Calculated properties

With PBEsol + dilute-defect thermodynamics with r2SCAN vibrations, we obtain for Nb on Al's site in Al3Nb [I4/mmm] (site of multiplicity 4 and symmetry -4m2, D022 structure) (remark: not checked against measurements) a log10 of the equilibrium concentration per lattice site at 400 °C (stoichiometric crystal) of -16.7, a log10 of the equilibrium concentration per lattice site at 400 °C (0.2 at.% excess Al) of -29.8 and a log10 of the equilibrium concentration per lattice site at 400 °C (0.2 at.% excess Nb) of -6.8.